{"formula": "amorphous HfO2 with 6.7×10¹⁴ OH/cm²", "case": "reaction [C4H7O2]* + Hf(NMe2)4 → NMe2* + [C4H7O2]Hf(NMe2)3* (Hf(NMe2)4 = tetrakis(dimethylamido)hafnium) at a full inhibitor layer of butanoic acid (bound by nPrCOOH + OH* → C4H7O2* + H2O; 5.0 per nm²), less one molecule per cell,, 1.19 nm² periodic slab model", "xc": "rev-vdW-DF2//r2SCAN+rVV10", "remark": "not checked against measurements; a higher saddle may lie on the way; from a constrained structure, not a true saddle; one patch of a glass that a learned potential made", "transition-state energy (relative to the separated reactants) [eV]": 2.64, "activation barrier (from the adsorbed state) [eV]": 3.35}
{"formula": "H/O/TiN(111) with a full O layer on the next-layer N sites and an H:O ratio of 1:3, H sitting on O", "case": "reaction O-H* + Mo(cht)(CO)3 → O-Mo(CO)3(cht·H)* (Mo(cht)(CO)3 = tricarbonyl(cycloheptatriene)molybdenum), lateral cell area 0.93 nm², under 10 Pa of gas", "xc": "transition-state theory on optB88-vdW//r2SCAN+rVV10", "remark": "r2SCAN+rVV10 missed its lab check on sticking probabilities; a higher saddle may lie on the way; a lower path may exist; a structure isn't fully relaxed; crowded by its periodic images; the product can fall back, so it assumes a further step that takes 1 s", "log10 of the net rate per site in s⁻¹, ignoring competing reactions (150 °C)": -6.5, "log10 of the net rate per site in s⁻¹, ignoring competing reactions (250 °C)": -8.0, "log10 of the net rate per site in s⁻¹, ignoring competing reactions (350 °C)": -9.0, "log10 of the net rate per site in s⁻¹, ignoring competing reactions (450 °C)": -9.7}
{"formula": "distorted bare cubic TaN(100) surface", "case": "HfCl4 adsorbed on a full inhibitor layer of aniline (bound by aniline → C6H6N* + ½ H2; 3.9 per nm²), 1.54 nm² periodic slab model", "xc": "r2SCAN+rVV10", "remark": "its electronic state is in doubt; the ideal slab's distortion is peculiar to this cell", "shortest distance from the molecule's Cl to an inhibitor's H [Å]": 2.51, "shortest distance from the molecule's Hf to an inhibitor's C [Å]": 2.78, "height of the precursor's Hf above the undisturbed layer's top heavy atom [Å]": 1.2, "net Bader charge of the adsorbed molecule [e]": -0.19}
{"formula": "clean copper (111) surface", "case": "reaction Ru(PhEt)(Et-chd) → RuC8H12* + C8H10* (Ru(PhEt)(Et-chd) = (1-ethyl-1,4-cyclohexadiene)(ethylbenzene)ruthenium), lateral cell area 1.48 nm², under 10 Pa of gas", "xc": "transition-state theory on r2SCAN+rVV10", "remark": "this method missed its lab check on sticking probabilities; a by-product's leaving isn't counted; a structure isn't fully relaxed; an approximate top, which may be no true saddle; the product can fall back, so it assumes a further step that takes 1 s; with estimated vibrations", "log10 of the net rate per site in s⁻¹, ignoring competing reactions (150 °C)": 2.7, "log10 of the net rate per site in s⁻¹, ignoring competing reactions (250 °C)": 2.9, "log10 of the net rate per site in s⁻¹, ignoring competing reactions (350 °C)": 1.0, "log10 of the net rate per site in s⁻¹, ignoring competing reactions (450 °C)": -0.8}
{"formula": "bare Ru(0001)", "case": "reaction Hf(NMe2)4 → C8H23HfN4* + H* (by C-H scission; Hf(NMe2)4 = tetrakis(dimethylamido)hafnium) at a full inhibitor layer of 1-octanethiol (bound by OctSH → C8H17S* + ½ H2; 5.7 per nm²), less one molecule per cell,, 1.57 nm² cell, gas at 10 Pa", "xc": "transition-state theory on r2SCAN+rVV10", "remark": "not checked against measurements; from a constrained structure, not a true saddle; the reference layer relaxed to a lower form; with estimated vibrations", "Arrhenius activation energy of the reaction from the adsorbed state (250 °C) [eV]": 2.80, "log10 of the prefactor of the reaction from the adsorbed state in s⁻¹ (250 °C)": 8.6, "log10 of the rate constant of the reaction from the adsorbed state in s⁻¹ (250 °C)": -18.3, "log10 of the reaction probability per collision (250 °C)": -32.6}
{"formula": "methylated a-SiO2 (SiOCH model) with 2.8 Si-CH3 and 1.4 OH per nm²", "case": "triisobutylaluminium adsorbed on a full inhibitor layer of (dimethylamino)trimethylsilane (bound by SiMe3(NMe2) + H* → SiC3H9* + C2H7N; 0.7 per nm²), lateral cell area 1.45 nm², under 10 Pa of gas", "xc": "transition-state theory on ωB97M-V//r2SCAN+rVV10", "remark": "not checked against measurements; one patch of a glass that a learned potential made; the slab may have a lower form; with estimated vibrations", "log10 of the equilibrium fractional coverage by the intact molecule, ignoring reactions (250 °C)": -7.0}
{"formula": "clean tungsten (110) surface", "case": "reaction MoCp2H2 → MoH(C5H5)2* + H* (MoCp2H2 = bis(cyclopentadienyl)dihydridomolybdenum) at a full inhibitor layer of aniline (bound by aniline → C6H6N* + ½ H2; 2.7 per nm²), less one molecule per cell,, lateral cell area 1.48 nm², under 10 Pa of gas", "xc": "transition-state theory on r2SCAN+rVV10", "remark": "not checked against measurements; assumes that the H is carried off; from a constrained structure, not a true saddle; other bonds change too; with estimated vibrations", "log10 of the net rate per site in s⁻¹, ignoring competing reactions (150 °C)": 4.2, "log10 of the net rate per site in s⁻¹, ignoring competing reactions (250 °C)": 4.2, "log10 of the net rate per site in s⁻¹, ignoring competing reactions (350 °C)": 4.1}